Calculated properties

orthorhombic RbBePO4 (Pna21, no. 33) / r²SCAN / net magnetic moment μ 0.00 μ_B/atom
orthorhombic RbReCl4 (Cmcm, no. 63) / r2SCAN+rVV10 / net magnetic moment μ 0.00 μ_B/atom
tetragonal KNiO2 (I-42d, no. 122) / r²SCAN / net magnetic moment μ 0.00 μ_B/atom
tetragonal KCd2InSn (P4/nmm, no. 129) / r²SCAN / net magnetic moment μ 0.00 μ_B/atom